With PBEsol, we obtain for Bi substituting for Sn in K2Sn2O3 (I213) (1 in 8) an a-axis length of 8.312 Å, an average distance from the impurity site to the 3 nearest atoms of 2.166 Å and a volume change per atom of -0.158 %.